Simulation summary

1. SiC in P63mc, stacking fault (4,2) on (0001), 4H polytype, Zhdanov numbers counted towards the Si face, repeated every 45 Å: TASK on r²SCAN geometries (remark: not checked against measurements) calculated band gap narrowing 0.456 eV, valence band edge relative to the perfect crystal's 0.015 eV, conduction band edge relative to the perfect crystal's -0.441 eV